{"formula": "PbSn4Te5", "sg": "I4/mmm", "case": "+3% biaxial strain in the (100) plane", "xc": "DFT (LDA)", "atomic volume [Å3/atom]": 32.5}